Computed values

## Ca4GeS5 in I4, (100) face, 13.3 Å thick film
DFT-r2SCAN results
surface energy: 0.58 J/m2

## Ta5NbMo6 in Immm, (001) face, 13.5 Å thick film
r²SCAN+SOC results
remark: doubtful: it includes the strain energy of another functional's geometry
surface energy: 2.93 J/m2

## LaAlSi2 in P-3m1, (11-20) surface, 10.4 Å film
DFT-r2SCAN results
surface energy: 0.96 J/m2

## YPdAuIn in F-43m, (110) surface, 7.2 Å film
SevenNet-0 (machine-learned potential) results
surface energy: 0.75 J/m2

## Ca2Au2Al in C2/c, (100) face, 19.7 Å thick film
PET-OMat-S (machine-learned potential) results
surface energy: 0.59 J/m2

## InGa4P4As in Cm, (010) face, 7.9 Å thick film
SCAN+rVV10 results
remark: doubtful: it includes the strain energy of another functional's geometry
surface energy: 0.89 J/m2

## TaRuSi in P2_1/m, (010) face, 3.7 Å thick film
MACE-MPA-0 (machine-learned potential) results
surface energy: 2.35 J/m2

## YCu4Zn2 in I4/mmm, (101) surface, 3.9 Å film
DFT-r2SCAN results
surface energy: 1.58 J/m2